L12 Pd$_3$Sn (space group Pm$\bar{3}$m, #221), Ni-for-Pd substitution (Ni$_\text{Pd}$), 1 in 24 / SevenNet-l3i5 (machine-learned potential) / substitution energy E$_{sub}$ 0.48 eV